Calculated properties

Within r²SCAN+rVV10, GeB₄O₈ (space group C2/c) is found to have an enthalpy of formation of -2.4 eV/atom.

Within DFT (r2SCAN), the calcium aluminum boride Ca₃Al₂B₁₄ (space group I4/mmm) (non-spin-polarized) is found to have an enthalpy of formation of -0.4 eV/atom.

Within DFT (PBE), the barium tantalum niobium oxide BaTaNbO₆ (space group P3̄1m) is found to have an enthalpy of formation of -2.9 eV/atom.

Within DFT (r2SCAN), GdCu₆O₈I (space group Fm3̄m) is found to have an enthalpy of formation of -1.2 eV/atom.

Within DFT (r2SCAN), Cd₄OF₆ (space group P4̄2m) is found to have an enthalpy of formation of -2.2 eV/atom.

yttrium chromite (YCrO₃) (space group R3c) was studied in r²SCAN+U, where its enthalpy of formation equals -3.2 eV/atom.

Within DFT (r2SCAN), the titanium nitride Ti₃N (space group Imma) is found to have an enthalpy of formation of -1.0 eV/atom.

Within DFT (r2SCAN), LiCu2P (space group Cmcm) is found to have an enthalpy of formation of -0.4 eV/atom.

the yttrium cobalt nitride Y₂CoN₃ (space group Immm) was studied in DFT (r2SCAN), where its enthalpy of formation equals -1.3 eV/atom.

Eu2TiO4 (space group I4/mmm) was studied in DFT (PBE), where its enthalpy of formation equals -3.1 eV/atom.

orthorhombic lutetium fluoride was studied in r²SCAN+D4, where its enthalpy of formation equals -4.4 eV/atom. Experiment gives it a formation enthalpy of -1681.1 kJ/mol, or -4.3559 eV/atom (orthorhombic, 298 K).

Within DFT (PBE), the titanium bismuth antimonide Ti₆BiSb (space group P4̄m2) is found to have an enthalpy of formation of -0.2 eV/atom.

the lithium lanthanum titanium oxide LiLaTiO₄ (space group I4mm) was studied in hybrid DFT (HSE06), where its enthalpy of formation equals -3.1 eV/atom.

the potassium barium telluride KBaTe₄ (space group I422) was studied in DFT (r2SCAN), where its enthalpy of formation equals -1.0 eV/atom.

manganese ferrite (MnFe₂O₄) (space group P1̄) was studied in r²SCAN+U, where its enthalpy of formation equals -1.8 eV/atom. Experimentally, MnFe2O4 (spinel, Fd-3m) has a formation enthalpy of -292.8 kcal/mol, or -1.814 eV/atom (298 K, galvanic cell EMF).

Within DFT (r2SCAN), MgCu2-type ScAl₂ is found to have an enthalpy of formation of -0.5 eV/atom. In the lab, it shows a formation enthalpy of -141.6 kJ/mol (reaction calorimetry).